First-principles data

monoclinic ZrNbMo4S12 (space group Cm, #8) | rev-vdW-DF2 (remark: doubtful: it includes the strain energy of another functional's geometry) | energy of mixing from NbMo2S6 and ZrMo2S6 in the Cm structure: 2.784 meV/atom